{"compound": "Pd₅TlSe", "space_group": "P4/mmm, #123", "method": "r2SCAN", "shortest Pd–Se distance [angstrom]": 2.55, "nearest-neighbour Pd–Pd distance [angstrom]": 2.87, "shortest Pd–Tl distance [angstrom]": 2.87}
{"compound": "Mg₄GaSn₂", "space_group": "I4/mmm, #139", "method": "r2SCAN", "occupation n_4s per Ga atom": 1.7, "occupied Ga 4s band center relative to the Fermi level [eV]": -5.73, "occupation n_4p per Ga atom": 2.9, "occupied Ga 4p band center relative to the Fermi level [eV]": -2.83, "occupation n_5s per Sn atom": 1.7, "occupied Sn 5s band center relative to the Fermi level [eV]": -7.33}
{"compound": "Ti₂Ni₂CuAl₅", "space_group": "P4/mbm, #127", "method": "r2SCAN", "occupation n_3d per Ti atom": 2.9, "occupied Ti 3d band center relative to the Fermi level [eV]": -1.86, "occupation n_3d per Ni atom": 8.9, "occupied Ni 3d band center relative to the Fermi level [eV]": -2.63, "occupation n_3d per Cu atom": 9.7, "occupied Cu 3d band center relative to the Fermi level [eV]": -3.68}
{"compound": "Ba₃SrPd", "space_group": "Pm-3m, #221", "method": "r2SCAN", "interband part of Im ε(ω) at a photon energy of 3 eV": 5.8, "interband part of Im ε(ω) at a photon energy of 5 eV": 1.9}
{"compound": "K₂ThCl₆", "space_group": "P2₁/c, #14", "method": "r²SCAN+rVV10", "atomic volume [Å³ per atom]": 31}
{"compound": "TaPt₃Cu", "space_group": "C2/c, #15", "method": "r2SCAN", "occupation n_5d per Ta atom": 3.9, "occupied Ta 5d band center relative to the Fermi level [eV]": -3.52, "occupation n_5d per Pt atom": 8.9, "occupied Pt 5d band center relative to the Fermi level [eV]": -3.78, "occupation n_3d per Cu atom": 9.7, "occupied Cu 3d band center relative to the Fermi level [eV]": -2.81}
{"compound": "Tl₂Cu₂S₃", "space_group": "Pnma, #62", "method": "r2SCAN", "ρ [g/cm^3]": 6.77}
{"compound": "MgPd₄Zn₅", "space_group": "P4/mmm, #123", "method": "r2SCAN", "optical absorption per unit volume of a small spherical particle in water between 400 and 700 nm [μm²/μm³]": 27, "optical absorption per unit volume of a small spherical particle in water between 700 and 1350 nm [μm²/μm³]": 2.9}
{"compound": "FeNi₃Rh₂", "space_group": "C2/m, #12", "method": "r2SCAN", "density of states at the Fermi level [per eV per atom]": 0.81}
{"compound": "RbNaCo2Cl8", "space_group": "P1", "method": "HSE06", "calculated band-gap energy [eV]": 2.5}
{"compound": "C₁₁H₁₀Br₂O₂", "space_group": "P-1, #2", "method": "r²SCAN+rVV10", "energy spacing of the two uppermost valence bands [eV]": 0.14}
{"compound": "IrTe2Br", "space_group": "R3m", "method": "r²SCAN+rVV10", "ΔE_hull [meV per atom]": 81, "cohesive energy of the solid [eV per atom]": 3.80, "ρ [g/cm^3]": 7.27, "SOC-corrected formation energy [eV per atom]": -0.262}
{"compound": "Ni₂GaAl", "space_group": "P4/mmm, #123", "method": "r2SCAN", "⟨ε2^inter⟩ (800–2500 nm)": 3.9}
{"compound": "Ca₃CoRhO₆", "space_group": "P-1, #2", "method": "HSE06", "calculated band-gap energy [eV]": 1.6}
{"compound": "Fr₂H₂Po", "space_group": "C2/c, #15", "method": "r²SCAN shifted to the HSE06 gap+SOC", "n∞": 2.12, "high-frequency relative permittivity": 4.50, "n(589 nm)": 2.41, "optical birefringence (λ → ∞)": 0.025, "birefringence (λ = 589 nm)": 0.044, "E_onset (direct absorption, α = 1/μm) [eV]": 2.57}
{"compound": "Cs₂Se₂O₅", "space_group": "Cm, #8", "method": "r²SCAN+rVV10", "11 component of the elastic stiffness tensor in Voigt notation [GPa]": 35.3, "12 component of the elastic stiffness tensor in Voigt notation [GPa]": 21.1, "13 component of the elastic stiffness tensor in Voigt notation [GPa]": 13.7, "22 component of the elastic stiffness tensor in Voigt notation [GPa]": 62.1, "23 component of the elastic stiffness tensor in Voigt notation [GPa]": 19.1, "33 component of the elastic stiffness tensor in Voigt notation [GPa]": 33.1}
{"compound": "CuInHfS3", "space_group": "Cmcm", "method": "r2SCAN", "effective mass of electrons [mₑ]": 0.70}
{"compound": "RbCuAuCl₆", "space_group": "P1, #1", "method": "r²SCAN+U+rVV10", "mean Bader charge on rubidium atoms [e]": 0.88, "mean Bader charge on copper atoms [e]": 0.96, "mean Bader charge on gold atoms [e]": 0.85, "mean Bader charge on chlorine atoms [e]": -0.45}
{"compound": "Ca₄PtZn₃", "space_group": "Pmm2, #25", "method": "r2SCAN", "average Bader volume per Ca atom [Å³]": 16.2, "average Bader volume per Pt atom [Å³]": 37.8, "average Bader volume per Zn atom [Å³]": 33.0}
{"compound": "C2H5Cu2N5O5S", "space_group": "P21/c", "method": "r²SCAN+rVV10", "DOS effective mass md* of the conduction band [mₑ]": 9.6, "CB effective density of states at 300 K [cm^-3]": 7.5e+20, "E(next same-spin CB) − E(lowest CB) [eV]": 0.00, "hole mass [mₑ]": 15, "density-of-states mass md* for holes [mₑ]": 13, "effective valence band density of states (300 K) [cm^-3]": 1.1e+21}
{"compound": "CaEu(OH)2Cl2", "space_group": "P3m1", "method": "r2SCAN", "DOS effective mass md* of the conduction band [mₑ]": 0.27, "CB effective density of states at 300 K [cm^-3]": 3.5e+18, "E(next same-spin CB) − E(lowest CB) [eV]": 0.70, "separation between Ec↑ and Ec↓ [eV]": 0.16, "hole mass [mₑ]": 21, "density-of-states mass md* for holes [mₑ]": 15}
{"compound": "Pr₂H₄S", "space_group": "R-3m, #166", "method": "HSE06", "remark": "4f levels left out", "calculated band-gap energy [eV]": 2.1}
{"compound": "C14H12O2Se", "space_group": "C2/c", "method": "r²SCAN+SOC", "r2SCAN Eg w/ SOC [eV]": 4.06}
{"compound": "Rb3Zn2F8", "space_group": "R-3m", "method": "r2SCAN", "net magnetization [μB per atom]": 0.1}